Within mTASK, Tl$_2$ZnSiP$_4$ (I$\bar{4}$2m, #121) is found to have a harmonic mean of the directional hole effective masses of 0.196 m₀.
Sr2Ca2Cd2P2BiSb (Cm) (on the lattice of Sr2Ca2Mg2P2BiSb) was studied in HSE06, where its calculated minimum direct band gap equals 0.933 eV.